Computed values

We ran PBEsol on a Zr atom occupying a Sc lattice site in scandium iridium silicide Sc₄Ir₇Si₆ (#229) (1 in 8) and found that its density of states within about 0.4 eV of the Fermi level is 0.425 states/eV per atom.